First-principles data

MgCdSe2 (Pna21) by HSE06 → theoretical band gap 2.60 eV
Cs2NaInF6 (Fm-3m) by DD-r2SCANH with spin-orbit coupling → theoretical band gap 11.05 eV
ordered Ge₀.₄₃₇₅Si₀.₅₆₂₅ (P1, no. 1) by G0W0 with spin-orbit coupling → theoretical band gap 1.17 eV
LiScGe₂O₆ (P2₁/c, no. 14) by HSE06 → theoretical band gap 5.70 eV
Sm₂(CN₂)₃ (C2/m, no. 12) by optB86b-vdW (remark: 4f levels left out) → theoretical band gap 2.41 eV
Sr₃DyRhO₆ (R3̄c, no. 167) by HSE06 (remark: 4f levels left out) → theoretical band gap 4.08 eV
Cs₃AlO₃ (P2₁/c, no. 14) by r2SCAN0 → theoretical band gap 4.86 eV
Ba₆CeO₈ (Fm3̄m, no. 225) by HSE06 → theoretical band gap 4.20 eV